Calculated properties

| Compound | Space group | System | Functional | Remark | Result |
|---|---|---|---|---|---|
| CoPtNi (110) | No. 107 | 7.4 Å slab | DFT (r2SCAN) | - | density of states within about 0.2 eV of the Fermi level 1.021 states/eV per atom; spin polarisation near the Fermi level -57.06 %; largest spin moment on one atom 2.167 μB |
| PtAu | P4/mmm | (101) surface, 9.1 Å film | PW91 | - | density of states within about 0.2 eV of the Fermi level 0.938 states/eV per atom |
| Si2CGe (10-10) | No. 186 | 11.8 Å slab | DFT-PBEsol | - | density of states within about 0.2 eV of the Fermi level 0.265 states/eV per atom |
| FeI2 | P-3m1 | sheet, 1 layer | r²SCAN+rVV10 | - | density of states within about 0.2 eV of the Fermi level 0.888 states/eV per atom; spin polarisation near the Fermi level -100 %; largest spin moment on one atom 3.506 μB |
| delafossite PtCoO2 (11-20) | - | 8.4 Å slab | PBE+U | - | density of states within about 0.2 eV of the Fermi level 0.345 states/eV per atom |
| CrB-type NiB (001) | - | 5.9 Å slab | DFT-PBEsol | - | density of states within about 0.2 eV of the Fermi level 0.321 states/eV per atom |
| Heusler MnNi2Sb (110) | - | 4.2 Å slab | DFT-PBEsol | - | density of states within about 0.2 eV of the Fermi level 0.752 states/eV per atom; spin polarisation near the Fermi level -19.62 %; largest spin moment on one atom 3.683 μB |
| Al2Cu | - | thin film exposing the (101) face, approx. thickness 10 Å, Pt instead of the outermost Cu | DFT (r2SCAN) | doubtful | density of states within about 0.2 eV of the Fermi level 0.346 states/eV per atom |
| TaMo4 | Fmmm | - | DFT-PBE | - | density of states within about 0.2 eV of the Fermi level 0.513 states/eV per atom |
| awaruite (Ni3Fe) | - | (111) facet, 4.1 Å slab | DFT-PBE | doubtful | density of states within about 0.2 eV of the Fermi level 1.196 states/eV per atom; spin polarisation near the Fermi level -67.76 % |
| L12 MnPt3 | Pm-3m | (111) surface, 6.7 Å film | DFT-PBE | - | density of states within about 0.2 eV of the Fermi level 1.104 states/eV per atom; spin polarisation near the Fermi level 4.16 %; largest spin moment on one atom 3.887 μB |
| LaPdRuSn2 | No. 119 | - | DFT-PBE | - | density of states within about 0.2 eV of the Fermi level 0.730 states/eV per atom |
| PdCuSn2 (010) | No. 58 | 7.0 Å slab | RPBE | doubtful | density of states within about 0.2 eV of the Fermi level 0.435 states/eV per atom |
| hexagonal close-packed Ru | - | - | DFT-PBE | - | density of states within about 0.2 eV of the Fermi level 0.781 states/eV per atom |
| NbO | No. 221 | - | DFT-PBEsol | - | density of states within about 0.2 eV of the Fermi level 0.373 states/eV per atom |
| ordered PtGe0.5Si0.5 | - | thin film exposing the (100) face, ~10 Å thick ({110} of the parent tetragonal lattice), outermost Ge replaced by Pb | DFT-PBEsol | - | density of states within about 0.2 eV of the Fermi level 0.279 states/eV per atom |